Calculated properties

trigonal ordered Hg<sub>0.25</sub>Zn<sub>0.75</sub>S [P3m1] by HSE06@PBE => computed energy gap 1.76 eV
orthorhombic Hf1 O6 Pb2 Ti1 [Amm2] by PBEsol => computed energy gap 2.24 eV
L10 NiFe, biaxially strained by -2% in the (001) plane by LDA => computed energy gap 0.00 eV
trigonal Br6 Li1 Rb2 Rh1 [P-3m1], in the Rb<sub>2</sub>LiRhCl<sub>6</sub> lattice by HSE06@PBE => computed energy gap 2.63 eV
SnSi2 [Imma] by PBEsol => computed energy gap 0.00 eV
molybdenum diselenide, 2D slab by HSE06@PBE => computed energy gap 2.06 eV
orthorhombic ordered In<sub>0.5</sub>Ga<sub>0.5</sub>P [Pmn2<sub>1</sub>] by PBEsol0 => computed energy gap 2.41 eV; vs experiment: In0.5Ga0.5P (phase not stated): band gap 1.83 eV (p-type layer in tandem cell)
cubic Ag1 Nb3 [Pm-3m], in the Zr<sub>3</sub>Ag lattice by PBEsol => computed energy gap 0.00 eV; vs experiment: unstrained Ag1 Nb3 (phase not stated): band gap 0 eV (a metal, no gap)